DFT results

HgZn3S4 (space group Pm)
functional: SOGGA11-X
calculated max. energy gap near E_F: 4.088 eV
calculated occupied-unoccupied gap: 4.088 eV

YNbO4 (space group P2/c), (010)-oriented surface, 16.2 Å slab
functional: DFT-HSE06
EA: 3.53 eV

Nb4W2SiGe3 (space group Amm2)
functional: revTPSS
remark: doubtful: it includes the strain energy of another functional's geometry
formation energy from the elements: -0.38 eV/atom

IrAsTe (space group P2_13), (001)-oriented surface, 12.3 Å slab
functional: DFT-HSE06
nearest-neighbor distance averaged over all atoms: 2.487 Å
z_max − z_min of the slab's atomic positions: 10.83 Å
minimum interatomic distance: 2.383 Å

In6AlP3As4 (space group Cm), v_P× (site 2 of 3), 42-atom host supercell
functional: DFT-HSE06
DOS within ~0.4 eV of E_F: 0.306 states/eV per atom

Mg4In5Ga (space group P4/mmm)
functional: PET-OMat-S (machine-learned potential)
remark: without LO-TO splitting
ω_max(Γ): 184 1/cm

SnV2S6 (space group C2/m)
functional: r2SCAN+D3(BJ)
formation energy from the elements: -0.86 eV/atom

Hf2IrPd, (001) film, about 9 Å thick (on the ordered crystal's own axes), with Co for the outermost Ir
functional: DFT-HSE06
DOS within ~0.2 eV of E_F: 0.571 states/eV per atom